{"compound": "MgO", "space_group": "Fm-3m", "system": "knocked-on oxygen atom, [-0.73 -0.14 -1] knock-on in a 184-atom cell at 0 K, 6-fold coordinated by Mg, launched 37° from the vector to a bonded neighbour, initial line of flight passing 0.6 Å from the O atom 2.9 Å ahead", "method": "r2SCAN molecular dynamics", "remark": "not checked against measurements", "energy stored in the relaxed damage (after a recoil of 27.1 eV) [eV]": 10.04, "energy stored in the relaxed damage (after a recoil of 29.7 eV) [eV]": 10.06}
{"compound": "Al2O3", "system": "knocked-on oxygen atom, corundum phase, 190 atoms, 0 K, one run, recoil atom 4-fold coordinated by Al, initial kinetic energy 42.8 eV, directed at ≈3° to [11-20] and 24° to the vector toward a coordinating atom, along a line passing 0.2 Å from the O atom 4.8 Å in front", "method": "r²SCAN", "remark": "not checked against measurements", "energy stored in the relaxed damage [eV]": 11.68}